Simulation summary

| crystal | space group | system | method | remark | result |
|---|---|---|---|---|---|
| CpIr(C2H4)2–purge–SiH3CH3–purge sequence for thermal ALD of IrSi on the Si-terminated IrSi(011) substrate (lattice constants b < a < c) | - | doses: 10 Pa for 2 s then 100 Pa for 10 s, with 5 s purges | a mean-field microkinetic model on optB88-vdW//rev-vdW-DF2 (worse than guessing on published processes) | this model missed its lab check; growth from the precursor alone may be false; the model has no sink for the precursor's carbon, so any that stays limits growth; no growth of IrSi, with solid C favoured; that may be false, as this functional puts deposition too far uphill | net growth per cycle (GPC) of Ir at 200 °C 0.0085 atoms/nm²; net growth per cycle (GPC) of Si at 200 °C 0.014 atoms/nm² |
| gaseous Ir(CH3NC(CH3)NCH2)(CO)2 | - | - | ωB97M-V//ωB97X-D3(BJ) | - | lowest-energy spin multiplicity 2 |
| diamond cubic elemental silicon | - | (C_Si + In_Si) complex, q = 0, S = 1/2, approximate Cs symmetry | PBEsol on HSE06 geometries | the cell is far too small for this state | total spin-up minus spin-down population of the C atoms 0.01 electrons; total spin-up minus spin-down population of the In atoms 0.04 electrons; total spin-up minus spin-down population of the Si atoms 0.95 electrons |
| monoclinic As2Se3 | P21/c | Au on As's site, on the 4e site with 3 Se neighbours at a mean 2.43 Å | r2SCAN+rVV10 | the spin is unsure | unpaired-spin count for q = +2 0.0; unpaired-spin count for q = -1 1; unpaired-spin count for q = -2 0.0; Au local moment for q = -1 (PAW sphere) 0.17 μ_B |
| gas-phase protolysis MoHCp(CO)3 + CH3OH → Mo(CH3O)Cp(CO)3 + H2 | - | - | ωB97M-V//ωB97X-D3(BJ) | this method missed its lab check on transition metals' reaction enthalpies | reaction enthalpy ΔHr (298 K) 61.4 kJ mol⁻¹; free enthalpy of reaction ΔrG at 100 °C and 1 bar 79.2 kJ mol⁻¹; free enthalpy of reaction ΔrG at 200 °C and 1 bar 83.7 kJ mol⁻¹; free enthalpy of reaction ΔrG at 300 °C and 1 bar 87.9 kJ mol⁻¹; free enthalpy of reaction ΔrG at 400 °C and 1 bar 91.8 kJ mol⁻¹ |
| rhombohedral lanthanum aluminium oxide | R-3c, No. 167 | point defect V_La, net spin moment: 3 μB for charge 0, 2 μB for charge -1 | HISS | the spin is unsure; such values missed their lab check | vertical photoluminescence energy for electron capture at charge 0 3.61 eV; vertical photoionisation energy for hole release from charge state 0 2.54 eV |
| the transition state of the gas-phase oxidative addition PtCl2(CO) + PH3 → PtH(PH2)Cl2(CO) | - | singlet path | ωB97X-D3(BJ) | - | length of the breaking P–H bond 1.49 angstrom; P-H Mayer bond order (breaking bond) 0.79; length of the forming Pt–P bond 2.40 angstrom; Mayer bond order of the forming Pt-P bond 0.53; length of the forming Pt–H bond 1.97 angstrom; Mayer bond order of the forming Pt-H bond 0.18 |
| a-InGaZnO (In:Ga:Zn = 1:2:1) | - | O atom (bonded to 2 Ga and 1 Zn; 3.68 Å from the defect) at an O vacancy holding two H (charge +2; as one H on metal and a hydroxyl; the missing O was bonded to 1 In, 1 Ga and 1 Zn; nearest metals Zn at 1.9 Å, Ga at 2.1 Å, In at 2.9 Å, Ga at 3.3 Å and Ga at 3.3 Å) | r2SCAN | such values missed their lab check; a learned potential made the glass | electric quadrupole coupling constant C_Q of the O-17 nucleus 5.55 MHz; ηQ 0.77 |
| bare W(100) slab | - | one impact of a neutral 25 eV He atom, perpendicular impact on a slab at 0 K, lateral offsets of 1.21 and 1.58 Å from two uppermost W atoms, depth positive below the highest host atom and negative above | r2SCAN molecular dynamics | one trajectory, not a mean | E_kin,slab(t = 0.4 fs) 0.00 eV; E_kin,slab(t = 2.3 fs) 0.00 eV; E_kin,slab(t = 4.1 fs) 0.00 eV; E_kin,slab(t = 6 fs) 0.00 eV; E_kin,slab(t = 8 fs) 0.01 eV; E_kin,slab(t = 10.3 fs) 0.13 eV |
| amorphous SiO2 with 4.1 OH/nm² | - | band of the C-C stretch of CH bonded to two C and Hf (the lower in wavenumber of 2 such; one mode per cell) at the reacting site after the step O-H* + O-Hf(C5H5)(NMe2)2* → (O)2Hf(C5H5)(NMe2)* + HNMe2 (earlier: HfCp(NMe2)3 binds at O-H and loses NMe2 as HNMe2), lateral cell size 1.5 nm² | rev-vdW-DF2 | such values missed their lab check in r2SCAN+rVV10; one small patch, and a learned potential made the glass; the product may have lower forms | ω_harm 1123 cm^-1 |
| zinc-blende Ge0.5Si0.5 | F-43m, No. 216 | point defect Mg_Ge, ordered configuration, charge state 0, spin S = 2/2 | PBEsol (partly with r2SCAN force constants) + T-matrix | not checked against measurements; leaves out scattering by the defect's spin or reorientation; the change in the bonds probably reaches beyond the atoms calculated; rough, as its electronic state depends on the k-points; the real, disordered material conducts heat much less well | f_res,min from the phonon scattering phase shifts, sharp or broad resonance 2.4 THz |
| ordered In0.25Al0.75P | P-43m, No. 215 | point defect Mo_i, alloy with an ordered atomic arrangement | DD-RSH-CAM | a lower state may be missing; a further charge may be stable; a charge may not be stable; this method missed its lab check | max. stable charge state q 3 e |
| HfZrO4 | Pc | C on O's site next to Y on Hf's site, polar orthorhombic phase, Hf and Zr in alternate (001) planes, charge 0, spin 1/2, on the O site with 2 Hf and 2 Zr at a mean 2.19 Å, about C1 symmetry, nucleus: O with 1 C at 1.43 Å, 2 Zr at 2.17 to 2.22 Å and 2 Hf at 2.58 to 2.73 Å, 1.43 Å from the atom with the most spin | HSE06 | this charge is never the stable one | a_iso(¹⁷O) -11.7 MHz; ¹⁷O anisotropic HFCC A_aniso (A∥ = A_iso + 2A_aniso) -18.6 MHz; ¹⁷O CQ -7.61 MHz; quadrupolar asymmetry parameter ηQ 0.13; Voronoi spin population of the atom 0.106 electrons; l = 0 projected spin population in the atom's PAW sphere 0.002 electrons |
| bare Ti(0001) | - | Co atom (in C6H5CoO; bonded to 6 C, and to 3 Ti of the surface) of the adsorbed product of the step CoCp(CO)2 → Co(C5H5)(CO)* + CO*, coverage 0.84 per nm² | PBEsol ΔSCF on r2SCAN+rVV10 geometries | its lab check passed, but had no case like this; its calibration, in a metal, may not carry over; the product may have lower forms; less sure for a transition metal in a compound | Co 2p3/2 core-level binding energy relative to EF (calibrated against one experimental peak) 778.70 eV |
| Cu2O | Pn-3m | N on O's site next to interstitial H, charge 0, Cs symmetry | HSE06 at r2SCAN's lattice | the structure may be metastable in r2SCAN | N–H bond length at the defect 1.041 angstrom |
| loss of one H atom from adsorbed CH3CH2OH to the Mo(110) surface, leaving CH2CH2OH* and H*, at a CH2CHCH2 precoverage of 2.7 per nm² | - | simulation cell of 1.12 nm² in the surface plane | optB88-vdW//rev-vdW-DF2 | not checked against measurements | reaction energy at infinite separation of the adsorbed species -0.28 eV |
| common salt | Fm-3m, No. 225 | tensile loading in the [100] direction, uniaxial stress state | r2SCAN | past the first instability in r2SCAN | ΔV/V0 at 10.6% tensile strain 7.7 %; ΔV/V0 at 11.2% tensile strain 8.2 %; ΔV/V0 at 11.9% tensile strain 8.6 %; ΔV/V0 at 12.5% tensile strain 9.1 %; ΔV/V0 at 13.1% tensile strain 9.6 %; ΔV/V0 at 13.8% tensile strain 10.1 % |
| CuH adsorbed on the Al/Cu-terminated (101) surface of θ-CuAl2 | - | - | optB88-vdW//rev-vdW-DF2 | the same calculation in rev-vdW-DF2 missed its lab check | formation energy relative to Cu(s) and H2(g) -0.06 eV |
| beta-gallium sesquioxide | - | point defect Rh_Ga, charge +2, spin 1, on the Ga site with 6 O at a mean 2.00 Å, about Cs symmetry, nucleus: Ga with 4 O at 1.81 to 1.91 Å, 3.38 Å from the atom with the most spin, mean of 2 alike | PBEsol on HSE06 geometries | the isotropic part lacks core polarization | isotropic hf interaction constant a of ⁶⁹Ga -6.75 MHz; axial hyperfine coupling constant b of ⁶⁹Ga (with A∥ = a + 2b) 1.34 MHz |
| zinc monoxide | P6_3mc, No. 186 | WZ, uniaxial strain ⊥ (11-20), laterally clamped | r2SCAN | past the first instability in r2SCAN | ρv² of the slowest elastic wave at 21% elongation -176.0 GPa |
| atomic F adlayer on the Si/Ti-terminated Ti5Si3(0001) surface | - | 4.2 × 10¹⁴ F atoms/cm² | RPBE on rescaled rev-vdW-DF2 geometries | the same calculation in rev-vdW-DF2 missed its lab check on pure metals | ⟨E_ads⟩ per F, reference HF(g) − ½ H2(g), negative if exothermic -1.79 eV |
| GeS2 in non-crystalline form | - | reaction S-S + NH3 → S-NH2 + H-S of one molecule with one S-S bond, at one typical 2.06 Å bond, attacked S bonded to 1 S and 1 Ge, leaving S bonded to 1 S and 1 Ge at 94° to the bond | r2SCAN on r2SCAN+rVV10 geometries | barely checked against measurements; a learned potential made the glass; probably about 0.2 eV too low, to judge by coupled cluster on molecules; the highest of 2 saddles; includes a lasting rearrangement of the glass | relative TS energy ΔETS (w.r.t. the gas-phase reactant and guest-free glass) 2.07 eV |
| stibnite diantimony trisulfide | Pnma, No. 62 | point defect F_S, 4c Wyckoff site, 3 Sb neighbors, mean distance 2.75 Å | r2SCAN+rVV10 | - | closest fluorine–antimony distance, charge state +1 2.01 angstrom; distance of the F atom from the lattice site, charge +1 0.55 angstrom; closest fluorine–antimony distance, charge state -1 2.01 angstrom; distance of the F atom from the lattice site, charge -1 1.08 angstrom |
| the reaction N2H4* → NH2NH* + H* on Ir(111) precovered with 1.2 (EtCp) per nm² | - | 1.61 nm² cell | rev-vdW-DF2 | this method missed its lab check on clean surfaces' barriers; the clean surface's cell may differ in width | change in apparent activation energy relative to the clean surface, both measured from the gas phase 0.35 eV |